Calculated properties

Formula	System	Method	Remark	Log10 of the uptake rate on Mo(110) over that on H-terminated SiC (250 °C)
bare Mo(110) versus 4H-SiC(0001), with one H on each top Si atom	initial uptake of MoO2Cl2 after the inhibitor (dimethylamino)trimethylsilane (100 Pa; a layer with a one-molecule gap in each cell wherever it stays), gas-phase precursor at a pressure of 10 Pa	transition-state theory on optB88-vdW//r²SCAN+rVV10 (no better than guessing on published processes)	r2SCAN+rVV10 missed its lab check on sticking probabilities; first steps on ideal surfaces, not a film's selectivity; this approach missed its lab check on selectivity; uptake on Mo(110) may be too high	12.9